Computed values

CdAu2GeSe2S2 (space group P1)
functional: LAK
theoretical bandgap energy: 2.02 eV

BiCaAsO6 (space group P312), +1% biaxial strain in the (11-20) plane
functional: DFT (PBEsol)
strain energy: 1.270 meV atom⁻¹
mean in-plane stress σ∥ (positive = tensile): 1.531 GPa